DFT results

Nb5Ru (P4/mmm), +1.6% uniaxial strain along [100], other dimensions held by rVV10 -> mean density of states in a window of roughly ±0.2 eV centred on E_F 0.855 states/eV per atom, E_strained − E_unstrained 3.515 meV per atom, σ_uniaxial (tensile > 0) 4.217 GPa
β-tin (I4₁/amd), uniaxial strain ε = -0.5% along [001] by SCAN -> mean density of states in a window of roughly ±0.2 eV centred on E_F 0.451 states/eV per atom, average Fermi velocity 13.39 10⁵ m/s, E_strained − E_unstrained 0.149 meV per atom, σ_uniaxial (tensile > 0) -0.407 GPa